| Compound | System | Functional | Remark | log10 of the gas-surface reaction rate per available site (s⁻¹) at a reactant partial pressure of 1 Torr and 400 °C | log10 of the gas-surface reaction rate per available site (s⁻¹) at a reactant partial pressure of 1 Torr and 600 °C | log10 of the gas-surface reaction rate per available site (s⁻¹) at a reactant partial pressure of 1 Torr and 800 °C | log10 of the gas-surface reaction rate per available site (s⁻¹) at a reactant partial pressure of 1 Torr and 1000 °C |
|---|---|---|---|---|---|---|---|
| Cl-passivated Si(110) | reaction AsH3(g) + Cl* → AsH2* + HCl(g) (exchange with a surface group; the two bonds swap partners) at a surface Si atom, simulation box cross-sectional area: 1.25 nm2 | transition-state theory on HSE06-D3(BJ)//r²SCAN+rVV10 with a ωB97M-V cluster correction | not checked against measurements; includes the strain of a crowded layer | -22.5 | -16.9 | -13.4 | -10.9 |